Calculated properties

CaScCu2Pb2 in P-3m1, no. 164, +1.5% equibiaxial strain in (0001) by r2SCAN meta-GGA (remark: doubtful) -> energy relative to the unstrained cell 3.680 meV/atom
B2PAs in P-4m2, -3.6% uniaxial strain along [100] by r2SCAN meta-GGA -> energy relative to the unstrained cell 20.11 meV/atom, uniaxial stress, positive in tension -14.47 GPa
Pb2MgSSe2 in Imm2, +1.5% uniaxial strain along [100] by DFT-LDA -> energy relative to the unstrained cell 1.238 meV/atom, uniaxial stress, positive in tension 1.114 GPa
InTaO4 in Cmmm, +4.5% biaxial strain in the (001) plane by revTPSS -> energy relative to the unstrained cell 43.79 meV/atom, mean in-plane stress, positive in tension 12.09 GPa
half-Heusler TiPtGe in F-43m, no. 216, +2% [111] uniaxial strain, lateral dimensions fixed by DFT (PBEsol) -> energy relative to the unstrained cell 5.339 meV/atom, uniaxial stress, positive in tension 5.361 GPa
Ga3P2As in P3m1, no. 156, -3% equibiaxial strain in (0001) by MACE-MPA-0+D3(BJ) (machine-learned potential) -> energy relative to the unstrained cell 21.04 meV/atom, mean in-plane stress, positive in tension -5.478 GPa
Na2Bi2O2SSe in P4mm, no. 99, uniaxial strain ε = -1.5% along [001] by r2SCAN+D4 -> energy relative to the unstrained cell 1.028 meV/atom, uniaxial stress, positive in tension -1.148 GPa
Be2Sn2PAs3 in C2, no. 5, +1.5% equibiaxial strain in (001) by PET-OMAD-S (machine-learned potential) -> energy relative to the unstrained cell 3.477 meV/atom, mean in-plane stress, positive in tension 1.733 GPa
Al5BN6 in P31m, no. 157, uniaxial strain ε = +2% along [0001] by DFT (PBEsol) -> energy relative to the unstrained cell 4.133 meV/atom, uniaxial stress, positive in tension 7.127 GPa
Ga8TeSe7 in P3m1, +1.5% uniaxial strain along [11-20], other dimensions held by PET-MAD-S 1.6+D3(BJ) (machine-learned potential) -> energy relative to the unstrained cell 1.618 meV/atom, uniaxial stress, positive in tension 1.349 GPa
TaSnSe2 in P-6m2, -2.25% uniaxial strain along [1-100] by MACE-MPA-0 (machine-learned potential) -> energy relative to the unstrained cell 3.793 meV/atom, uniaxial stress, positive in tension -2.219 GPa
Cu2AlBSe4 in I-4, -3% uniaxial strain along [001] by vdW-DF3-opt1 -> energy relative to the unstrained cell 3.621 meV/atom, uniaxial stress, positive in tension -1.856 GPa